Simulation summary

Calculations on polar orthorhombic (Pca21) HfO2 with Gd on 12.5% of the cation sites and compensating vacancies on 3.12% of the O sites (clamped to the polar phase's (111) plane at 0% biaxial strain, in its own lowest orientation, one quasi-random Hf28Gd4O62 cell) with r²SCAN+rVV10 (remark: not checked against measurements) yield a relative energy with respect to the ferroelectric Pca2_1 film of 0.0 meV per formula unit. With HSE06 on r²SCAN+rVV10 geometries, we obtain for monoclinic (P21/c) Hf0.5Zr0.5O2 with uncompensated vacancies on 1.56% of the O sites (clamped to the polar phase's (111) plane at 0% biaxial strain, in its own lowest orientation, one quasi-random Hf16Zr16O63 cell) (remark: not checked against measurements; the monoclinic phase is strongly distorted) a relative energy with respect to the ferroelectric Pca2_1 film of 17.5 meV per formula unit. Calculations on Er-doped, O-deficient tetragonal ZrO2 (P42/nmc) with Er on 6.25% of cation sites and compensating vacancies on 1.56% of O sites (clamped to the polar phase's (001) plane at +2% biaxial strain, in its own lowest orientation, one quasi-random Zr30Er2O63 cell) with DFT (LDA) (remark: the same calculation in r2SCAN+rVV10 missed its lab check; the tetragonal cell is distorted, and is tetragonal only on average) yield a relative energy with respect to the ferroelectric Pca2_1 film of 13.8 meV per formula unit. Calculations on Ce-substituted Pbca ZrO2 (antipolar orthorhombic), Ce/(all cations) = 12.5% (clamped to the polar phase's (111) plane at -2% biaxial strain, in its own lowest orientation, one quasi-random Zr28Ce4O64 cell) with DFT (LDA) (remark: not checked against measurements) yield a relative energy with respect to the ferroelectric Pca2_1 film of -7.6 meV per formula unit. Calculations on Ce-substituted Pbca HfO2 (antipolar orthorhombic), Ce/(all cations) = 12.5% (clamped to the polar phase's (001) plane at -2% biaxial strain, in its own lowest orientation, one quasi-random Hf28Ce4O64 cell) with DFT (r2SCAN) (remark: not checked against measurements) yield a relative energy with respect to the ferroelectric Pca2_1 film of -33.3 meV per formula unit. With r²SCAN+rVV10, we obtain for the P21/c monoclinic phase of HfO2 with Sr dopants at 6.25% of cation sites and charge-neutralizing O vacancies at 3.12% of sites (clamped to the polar phase's (001) plane at +2% biaxial strain, in its own lowest orientation, one quasi-random Hf30Sr2O62 cell) (remark: not checked against measurements) a relative energy with respect to the ferroelectric Pca2_1 film of -34.2 meV per formula unit. With r²SCAN+rVV10, we obtain for N-substituted m-phase Hf0.5Zr0.5O2 (P21/c) with an anion-site N fraction of 3.12% and a compensating O-vacancy fraction of 1.56% (clamped to the polar phase's (111) plane at 0% biaxial strain, in its own lowest orientation, one quasi-random Hf16Zr16O61N2 cell) (remark: not checked against measurements; the monoclinic phase is strongly distorted) a relative energy with respect to the ferroelectric Pca2_1 film of 40.0 meV per formula unit. With DFT (PBEsol), we obtain for ZrO2 in the tetragonal P42/nmc phase with 12.5% titanium substitution on the cation sublattice (clamped to the polar phase's (001) plane at 0% biaxial strain, in its own lowest orientation, one quasi-random Zr28Ti4O64 cell) (remark: the same calculation in r2SCAN+rVV10 missed its lab check; the tetragonal cell has distorted in this method) a relative energy with respect to the ferroelectric Pca2_1 film of 10.1 meV per formula unit. Calculations on Gd-doped, O-deficient tetragonal Hf0.5Zr0.5O2 (P42/nmc) with Gd on 12.5% of cation sites and compensating vacancies on 3.12% of O sites (clamped to the polar phase's (111) plane at +2% biaxial strain, in its own lowest orientation, one quasi-random Hf14Zr14Gd4O62 cell) with HSE06 on r²SCAN+rVV10 geometries (remark: the same calculation in r2SCAN+rVV10 missed its lab check; the polar phase is strongly distorted; the tetragonal cell is distorted, and is tetragonal only on average) yield a relative energy with respect to the ferroelectric Pca2_1 film of -18.1 meV per formula unit. Calculations on the P21/c monoclinic phase of HfO2 with Be dopants at 3.12% of cation sites and charge-neutralizing O vacancies at 1.56% of sites (clamped to the polar phase's (111) plane at +2% biaxial strain, in its own lowest orientation, one quasi-random Hf31BeO63 cell) with DFT (LDA) (remark: not checked against measurements) yield a relative energy with respect to the ferroelectric Pca2_1 film of -25.3 meV per formula unit. Calculations on ZrO2 in the antipolar Pbca structure, dual-substituted on the cation sublattice with 6.25% La and 6.25% Nb (clamped to the polar phase's (001) plane at +2% biaxial strain, in its own lowest orientation, one quasi-random Zr28La2Nb2O64 cell) with r²SCAN+rVV10 (remark: not checked against measurements) yield a relative energy with respect to the ferroelectric Pca2_1 film of -12.0 meV per formula unit. Calculations on polar orthorhombic (Pca21) Hf0.5Zr0.5O2 with Ba on 3.12% of the cation sites and compensating vacancies on 1.56% of the O sites (clamped to the polar phase's (111) plane at 0% biaxial strain, in its own lowest orientation, one quasi-random Zr16Hf15BaO63 cell) with DFT (PBEsol) (remark: not checked against measurements) yield a relative energy with respect to the ferroelectric Pca2_1 film of 0.0 meV per formula unit. Calculations on Sn-substituted Pbca Hf0.5Zr0.5O2 (antipolar orthorhombic), Sn/(all cations) = 6.25% (clamped to the polar phase's (111) plane at 0% biaxial strain, in its own lowest orientation, one quasi-random Hf15Zr15Sn2O64 cell) with DFT (PBEsol) (remark: not checked against measurements) yield a relative energy with respect to the ferroelectric Pca2_1 film of -11.7 meV per formula unit. With DFT (PBEsol), we obtain for yttrium-doped HfO2 in the polar Pca2_1 phase, Y on 12.5% of cation sites with compensating V_O on 3.12% of O sites (clamped to the polar phase's (001) plane at -2% biaxial strain, in its own lowest orientation, one quasi-random Hf28Y4O62 cell) (remark: not checked against measurements) a relative energy with respect to the ferroelectric Pca2_1 film of -23.8 meV per formula unit. Calculations on N-substituted m-phase ZrO2 (P21/c) with an anion-site N fraction of 3.12% and a compensating O-vacancy fraction of 1.56% (clamped to the polar phase's (111) plane at 0% biaxial strain, in its own lowest orientation, Zr32O61N2 cell) with r²SCAN+rVV10 (remark: not checked against measurements; the monoclinic phase is strongly distorted) yield a relative energy with respect to the ferroelectric Pca2_1 film of 42.5 meV per formula unit. Calculations on tetragonal (P42/nmc) ZrO2 with La on 6.25% of the cation sites and Ta on 6.25% of the cation sites (clamped to the polar phase's (001) plane at -2% biaxial strain, in its own lowest orientation, one quasi-random Zr28La2Ta2O64 cell) with DFT (LDA) (remark: the same calculation in r2SCAN+rVV10 missed its lab check) yield a relative energy with respect to the ferroelectric Pca2_1 film of -23.7 meV per formula unit. Calculations on antipolar orthorhombic (Pbca) HfO2 with In on 6.25% of the cation sites and compensating vacancies on 1.56% of the O sites (clamped to the polar phase's (001) plane at -2% biaxial strain, in its own lowest orientation, one quasi-random Hf30In2O63 cell) with DFT (PBEsol) (remark: not checked against measurements) yield a relative energy with respect to the ferroelectric Pca2_1 film of -39.7 meV per formula unit. Calculations on the P21/c monoclinic phase of Hf0.5Zr0.5O2 with Be dopants at 3.12% of cation sites and charge-neutralizing O vacancies at 1.56% of sites (clamped to the polar phase's (111) plane at +2% biaxial strain, in its own lowest orientation, one quasi-random Zr16Hf15BeO63 cell) with HSE06 on r²SCAN+rVV10 geometries (remark: not checked against measurements) yield a relative energy with respect to the ferroelectric Pca2_1 film of -18.6 meV per formula unit. Calculations on tetragonal (P42/nmc) ZrO2 with Ga on 6.25% of the cation sites and compensating vacancies on 1.56% of the O sites (clamped to the polar phase's (001) plane at -2% biaxial strain, in its own lowest orientation, one quasi-random Zr30Ga2O63 cell) with HSE06 on r²SCAN+rVV10 geometries (remark: the same calculation in r2SCAN+rVV10 missed its lab check) yield a relative energy with respect to the ferroelectric Pca2_1 film of -8.6 meV per formula unit. Calculations on Y-doped, O-deficient tetragonal HfO2 (P42/nmc) with Y on 6.25% of cation sites and compensating vacancies on 1.56% of O sites (clamped to the polar phase's (111) plane at +2% biaxial strain, in its own lowest orientation, one quasi-random Hf30Y2O63 cell) with DFT (r2SCAN) (remark: the same calculation in r2SCAN+rVV10 missed its lab check; the tetragonal cell is distorted, and is tetragonal only on average) yield a relative energy with respect to the ferroelectric Pca2_1 film of 13.2 meV per formula unit. With DFT (PBEsol), we obtain for Pbca-Hf0.5Zr0.5O2 (antipolar orthorhombic polymorph) (clamped to the polar phase's (011) plane at -2% biaxial strain, in its own lowest orientation, one quasi-random Hf16Zr16O64 cell) (remark: not checked against measurements) a relative energy with respect to the ferroelectric Pca2_1 film of -16.9 meV per formula unit. Calculations on non-polar orthorhombic HfO2 (space group Pbcn) doped with 6.25 cat.% Sc and charge-balanced by oxygen vacancies on 1.56% of oxygen sites (clamped to the polar phase's (001) plane at -2% biaxial strain, in its own lowest orientation, one quasi-random Hf30Sc2O63 cell) with r²SCAN+rVV10 (remark: not checked against measurements) yield a relative energy with respect to the ferroelectric Pca2_1 film of 50.2 meV per formula unit. Calculations on Lu-doped antipolar orthorhombic Pbca ZrO2 with 6.25% Lu on the cation sites and 1.56% charge-compensating O vacancies on the O sites (clamped to the polar phase's (001) plane at 0% biaxial strain, in its own lowest orientation, one quasi-random Zr30Lu2O63 cell) with r²SCAN+rVV10 (remark: not checked against measurements) yield a relative energy with respect to the ferroelectric Pca2_1 film of -8.2 meV per formula unit.